First-principles data

We ran vdW-DF-cx on Pb4Zn2S3Se3 [C2/m] (remark: doubtful: it includes the strain energy of another functional's geometry) and found that its formation energy is -0.6 eV per atom.